Calculated properties

(010)-oriented AlAu surface in #62, slab thickness = 8.8 Å by HSE06 => calculated bandgap 0.0 eV; vs measured: bulk AlAu (monoclinic B31, P21/m): band gap = 0 eV (metallic, no gap)
(110)-oriented HgCs2F6 surface in #225, slab thickness = 6.4 Å by HSE06 => ionization potential 8.2 eV